{"compound": "BaAu3Ge", "space_group": "I4mm", "system": "(100) surface, 7.1 Å film", "method": "r²SCAN", "density of states within about 0.2 eV of the Fermi level [states/eV per atom]": 0.420}
{"compound": "LaCu2F6", "space_group": "C2/m", "system": "(010) surface, 6.1 Å film", "method": "GGA-PBEsol", "density of states within about 0.2 eV of the Fermi level [states/eV per atom]": 0.436, "spin polarisation near the Fermi level [%]": -100, "largest spin moment on one atom [μB]": 0.543}
{"compound": "Zn2ZrGe2", "space_group": "Cmcm", "method": "r²SCAN", "density of states within about 0.2 eV of the Fermi level [states/eV per atom]": 0.276}
{"compound": "CaCuSn", "space_group": "P4/nmm", "system": "(100) surface plane, 4.4 Å film", "method": "HSE06", "remark": "doubtful", "density of states within about 0.2 eV of the Fermi level [states/eV per atom]": 0.434}